First-principles data

formula  case  method  remark  result
bare NiAl(110)  Al atom (bonded to 2 C, and to 2 Ni of the surface) of intact adsorbed AlHMe2, coverage 1.08 per nm²  r²SCAN ΔSCF on r²SCAN+rVV10 geometries  its lab check passed, but had no case like this; partly dissociated, with a bond stretched by over 18%  Al 2p3/2 CLS relative to the substrate component -0.17 eV; Al 2p3/2 initial-state shift vs. the substrate line -0.55 eV; final-state component of the Al 2p3/2 CLS (referenced to the substrate line) 0.38 eV
pristine α-Al2O3(0001)  Al atom (in CH3Al; bonded to C, and to 3 O of the surface) of reacted AlHMe2 (split into CH3Al (on O), H (on Al) and CH3 (on Al)), θ = 0.73 nm⁻²  r²SCAN ΔSCF on r²SCAN+rVV10 geometries  not checked against measurements; other products may be lower  core-level Al 2p3/2 binding-energy shift (relative to Al bonded to H and 2 C in gaseous AlHMe2) -0.93 eV; initial-state part of the Al 2p3/2 shift (relative to Al bonded to H and 2 C in gaseous AlHMe2) 0.21 eV; final-state (screening) part of the Al 2p3/2 shift (relative to Al bonded to H and 2 C in gaseous AlHMe2) -1.14 eV
clean RuAl(110) surface  surface Al atom (bonded to 6 Ru and 3 Al, and to Ti of the adsorbate; 0.1 Å below the adsorbate-free surface's top heavy atom; one of 2 alike) beside reacted TiCl4 (split into Cl3Ti (on Al and Ru) and Cl (on Al and Ru)), θ = 1.00 nm⁻²  r²SCAN ΔSCF on r²SCAN+rVV10 geometries  its lab check passed, but had no case like this; other products may be lower  Al 2p3/2 CLS relative to the substrate component 0.24 eV; Al 2p3/2 initial-state shift vs. the substrate line 0.47 eV; final-state component of the Al 2p3/2 CLS (referenced to the substrate line) -0.23 eV
gaseous tris(tert-butyl)aluminium (Al(tBu)3)  Al atom (bonded to 3 C), one molecule in free space  PBEsol ΔSCF on r²SCAN+rVV10 geometries  its lab check passed, but lacked some of these elements  Al 2p3/2 core-level shift with respect to Al bound to 3 Cl atoms in gaseous AlCl3 -3.75 eV
clean AlN(10-10) surface  surface Al atom (bonded to 3 N, and to C of the adsorbate; level with the adsorbate-free surface's top heavy atom) beside reacted AlMe3 (split into C2H6Al (on Al and N) and CH3 (on Al)), θ = 1.08 nm⁻²  r²SCAN ΔSCF on r²SCAN+rVV10 geometries  its lab check passed, but had no case like this; other products may be lower  Al 2p3/2 CLS relative to the substrate component 0.78 eV; Al 2p3/2 initial-state shift vs. the substrate line 0.68 eV; final-state component of the Al 2p3/2 CLS (referenced to the substrate line) 0.10 eV
OH/H-terminated Si(100)-(2×1) (one of each per dimer, all OH on the same side of the dimer row)  Al atom (in AlCl; bonded to Cl, and to 2 O of the surface) of the adsorbed product of the step O-H* + O-AlCl2* → (O)2AlCl* + HCl (earlier: AlCl3 monomer binds at O-H and loses Cl as HCl), θ = 0.85 nm⁻²  r²SCAN ΔSCF on r²SCAN+rVV10 geometries  not checked against measurements; the product may have lower forms  Al 2p3/2 core-level shift with respect to Al bound to 3 Cl atoms in gaseous AlCl3 -2.77 eV; Al 2p3/2 initial-state shift vs. Al bound to 3 Cl in AlCl3(g) -1.32 eV; final-state effect on the Al 2p3/2 core-electron binding energy shift from Al bonded to 3 Cl in gaseous AlCl3 -1.45 eV
(0001) face of low quartz (α-SiO2), terminated by geminal silanols at 9.7 per nm²  Al atom (bonded to 3 Cl, and to O of the surface) of intact adsorbed AlCl3, θ = 0.70 nm⁻²  r²SCAN ΔSCF on r²SCAN+rVV10 geometries  not checked against measurements  Al 2p3/2 core-level shift with respect to Al bound to 3 Cl atoms in gaseous AlCl3 -1.79 eV; Al 2p3/2 initial-state shift vs. Al bound to 3 Cl in AlCl3(g) -1.01 eV; final-state effect on the Al 2p3/2 core-electron binding energy shift from Al bonded to 3 Cl in gaseous AlCl3 -0.78 eV